DFT results

LaAlTe2 (space group Pm) (at 300 K) was studied in r2SCAN+rVV10, where its median mean free path of heat-carrying phonons equals 32 nm, its κ-weighted median phonon speed equals 2.0 km/s and its median phonon lifetime (heat-carrying modes) equals 15 ps. Within r2SCAN, Tl2SnO3 (space group Pnma, #62) (at 300 K) is found to have a median group velocity of heat-carrying phonons along the direction of lowest thermal conductivity of 0.99 km/s and a median relaxation time τ of the heat carriers in the most thermally resistive direction of 7.6 ps. Within HSE06 + spin-orbit coupling, holes in the valence band of Ba3V4O13 (space group C2/c, #15) (remark: The holes are so heavy that they may hop rather than move in bands, which the calculation assumes) is found to have a S at carrier concentration 1e+18 cm⁻³ and T = 600 K of 774 μV/K, a S at carrier concentration 1e+19 cm⁻³ and T = 600 K of 576 μV/K, a S at carrier concentration 1e+20 cm⁻³ and T = 600 K of 377 μV/K and a S at carrier concentration 1e+21 cm⁻³ and T = 600 K of 171 μV/K. beta-Ga2O3 (space group C2/m) was studied in r2SCAN, where its specific heat at constant volume at 298 K equals 0.486 kJ/(kg K). Within r2SCAN, LiGaCl3 (space group Pnma) is found to have a conduction-band Fröhlich electron–phonon coupling constant of 6.81, a hole–LO-phonon Fröhlich coupling α_h of 6.75 and an average energy of the polar longitudinal-optic modes of 35 meV. ScZr3F15 (space group R-3c) was studied in HSE06, where its clamped-ion dielectric permittivity ε(∞) equals 2.52, its n equals 1.59, its Δn equals 0.001, its optical reflectivity at photon energies below E_g equals 0.051 and its electronic polarizability equals 18.7 Å³ per formula unit. Free carriers (electrons) in CdZnSe2 (space group P-4m2, #115) was studied in HSE06 + spin-orbit coupling, where its S at carrier concentration 1e+18 cm⁻³ and T = 600 K equals -320 μV/K, its S at carrier concentration 1e+19 cm⁻³ and T = 600 K equals -143 μV/K and its S at carrier concentration 1e+20 cm⁻³ and T = 600 K equals -43 μV/K. Within r2SCAN + spin-orbit coupling, holes in Mg2GaSbN4 (space group Pmn21) is found to have a max. power factor/τ (T = 300 K) of 18 ×10¹⁰ W/(m K² s), a max. power factor/τ (T = 600 K) of 44 ×10¹⁰ W/(m K² s) and a max. power factor/τ (T = 900 K) of 58 ×10¹⁰ W/(m K² s). Within HSE06 + spin-orbit coupling, Ba2Zn2P2O (space group C2/m, #12) is found to have an equilibrium electron-hole pair density of the undoped crystal at 900 K of 3e+15 cm⁻³. ussingite (Na2AlSi3O8(OH)) was studied in r2SCAN, where its average on-site force constant of Na equals 46 N/m, its average on-site force constant of Al equals 479 N/m, its average on-site force constant of H equals 156 N/m, its average on-site force constant of Si equals 777 N/m and its average on-site force constant of O equals 364 N/m. W2C (space group P-31m) was studied in r2SCAN, where its median phonon energy weighted by contribution to the resistivity at 77 K equals 12 meV. Within HSE06 + spin-orbit coupling, Ca4Bi2O (space group I4/mmm, #139) is found to have an undoped electrical conductivity over relaxation time along the a axis at 600 K of 0.00078 ×10¹⁸ per Ω m s, an undoped electrical conductivity over relaxation time along the a axis at 900 K of 0.024 ×10¹⁸ per Ω m s, a σ_c/τ (undoped, 600 K) of 0.00034 ×10¹⁸ per Ω m s and a σ_c/τ (undoped, 900 K) of 0.011 ×10¹⁸ per Ω m s.